Simulation summary

Formula & Symmetry & Theory & Shear modulus [GPa] & Young's modulus [GPa] & Poisson ratio & Density [g/cm³] & Hydrostatic bulk modulus [GPa] & Universal anisotropy index \\
\hline
monoclinic La3Ga4Al2 & C2/m & r2SCAN meta-GGA & 55.1 & 131 & 0.19 & 5.66 & 68.8 & 0.15 \\
HfZrIn2 & Cmmm & r2SCAN meta-GGA & 58.2 & 147 & 0.26 & 9.58 & 104 & 0.69 \\
C5H8AgBrN2 & C2/c & r²SCAN+rVV10 & 4.0 & 11.0 & 0.36 & 2.53 & 13.0 & 1.8 \\
monoclinic SrSc2F8 & C2/m & r2SCAN meta-GGA & 31.8 & 87.0 & 0.37 & 4.31 & 109 & 14 \\